Simulation summary

According to transition-state theory on RPBE-D3(0) on r2SCAN+rVV10 geometries, one He atom on defective freestanding ML 1H-MoSe2 (single Se vacancy in the top plane) (remark: not checked against measurements; rough, by a factor of ten or more; no tunnelling) has a per-pore rate of crossing the membrane barrier as log₁₀(r/s⁻¹), from the free gas at 25 °C and 1 bar of -73.9 and a per-pore rate of crossing the membrane barrier as log₁₀(r/s⁻¹), from the free gas at 400 °C and 1 bar of -29.0. According to LAK on r2SCAN geometries, an In atom (bonded to 5 O and 1 H; to 5 O without the defect; 2.12 Å from the defect) at an O vacancy holding two H (charge 0; as two H on metals; the missing O was bonded to 3 Ga; nearest metals Ga at 1.6 Å, Ga at 2.1 Å, Ga at 2.4 Å, In at 3.3 Å and Ga at 3.4 Å) in amorphous In-Ga mixed oxide with a molar In-to-Ga ratio of 1:1 (remark: such values missed their lab check, which had only other elements; a learned potential made the glass; includes a lasting rearrangement of the glass) has a ¹¹⁵In C_Q of -325 MHz. At the PBEsol level, Ta at the Σ13 (510)[001] symmetric tilt grain boundary in fcc Cu (one solute atom per 0.98 nm²) (remark: the same calculation in r2SCAN missed its lab check) shows a ΔE_seg for the most stable segregation site, bulk Cu substitutional reference (negative = attractive) of -1.09 eV. At the LAK on r2SCAN geometries level, an O atom (bonded to 1 In and 3 Zn; 2.70 Å from the defect) at an O vacancy holding one H (charge +1; as H on metal; the missing O was bonded to 3 In and 1 Zn; nearest metals In at 2.2 Å, In at 2.5 Å, Zn at 2.5 Å, In at 2.5 Å and In at 3.0 Å) in amorphous oxide with a metal composition of In:Ga:Zn = 1:3:6 (remark: such values missed their lab check; a learned potential made the glass) shows a C_Q (e²qQ/h) of ¹⁷O of -2.21 MHz.